Computed values

Crystal; Space group; Case; Functional; Result
Au3PTe4; I-42m; same cell size and shape as Cu3PTe4; r2SCAN; density of states within about 0.2 eV of the Fermi energy 0.130 states/eV per atom
TaC; P63/mmc; -; rVV10; "density of states within about 0.2 eV of the Fermi energy 0.431 states/eV per atom; Fermi velocity averaged over the Fermi surface 6.127 10⁵ m/s"